First-principles data

formula & system & functional & remark & result \\
\hline
Si$_2$N$_2$O glass & reaction Si-N + CH3OH → Si-OCH3 + H-N of one molecule with one Si-N bond, for one 1.74 Å Si–N linkage singled out for a low-lying reaction product, its attacked Si joined to 1 O and 3 N and its outgoing N bridging 3 Si at 115° and 121° to the linkage & transition-state theory on r²SCAN+rVV10 & not checked against measurements; a learned potential made the glass; other bonds change too; may be several orders of magnitude too high; the attacked bond doesn't fully break; no tunnelling or back reaction & log10 of the number of reactions per bond per second at 25 °C when equilibrated with the gas at 1 bar -23.3 \\
wurtzite GaN & $\mathrm{P_{N}}$-$\mathrm{F_{i}}$ complex, charge +1, Cs symmetry, local vibrational mode: the highest of 4, shared by the defect's F and P & HSE06 at r²SCAN's lattice & may lie within the host's longitudinal optical band & harmonic frequency ω 800 cm^-1 \\
clean 4H-SiC(11$\bar{2}$0) surface & C atom (in C2H3O2; bonded to 2 O and C, and to C of the surface) of reacted acetic acid (split into C2H3O2 (on C and Si) and H (on C)), coverage 0.93 × 10¹⁴ cm⁻² & HSE06 ΔSCF on r²SCAN+rVV10 geometries & not checked against measurements; other products may be lower & BE(C 1s) − BE(C 1s, C bonded to 2 O and C in AcOH gas) -1.95 eV \\
amorphous Ta$_2$O$_5$ surface with OH at an areal density of 4.7 nm⁻² & O atom (in C9H21O3Ti; bonded to C and Ti; accepting an H bond from O; one of 3 alike) of the adsorbed product of the step O-H* + Ti(OiPr)4 → O-Ti(OiPr)3* + iPrOH, coverage 0.79 × 10¹⁴ cm⁻² & HSE06 ΔSCF on r²SCAN+rVV10 geometries & not checked against measurements; one small patch, and a learned potential made the glass; the surface is metastable, as it has a lower form; the product may have lower forms & O 1s XPS binding-energy shift w.r.t. O bonded to C and Ti in gas-phase Ti[OCH(CH3)2]4 -0.59 eV \\